Within r²SCAN, La2Pt5Al3 in Ibam is found to have a Drude plasma frequency of 2.67 eV, a root-mean-square Fermi velocity of 3.12 ×10⁵ m/s, a product of resistivity and mean free path of 23.8 ×10⁻¹⁶ Ω m², a ħω_p,min of 2.47 eV, a maximum plasma frequency of 2.87 eV and a resistivity × MFP along the best axis of 20.2 ×10⁻¹⁶ Ω m². orthorhombic Y6Cu5Zn in Cmmm was studied in r²SCAN, where its Drude plasma frequency equals 4.26 eV, its root-mean-square Fermi velocity equals 5.29 ×10⁵ m/s, its product of resistivity and mean free path equals 14.9 ×10⁻¹⁶ Ω m², its ħω_p,min equals 4.08 eV, its maximum plasma frequency equals 4.41 eV and its resistivity × MFP along the best axis equals 14.0 ×10⁻¹⁶ Ω m².